Simulation summary

Se$_{2}$Te$_{2}$VY [P$\bar{6}$m2, no. 187] / HSE06 hybrid DFT / magnetization M: 0.00 μB/atom
TaNbTiVO8 [Cm] / DFT-LDA / magnetization M: 0.20 μB/atom
NbO$_{6}$RuSr$_{2}$ [I4/m, no. 87] / SCAN / magnetization M: 0.10 μB/atom
CuGe$_{2}$O$_{6}$V [C2/c, no. 15] / r2SCAN meta-GGA / magnetization M: 0.00 μB/atom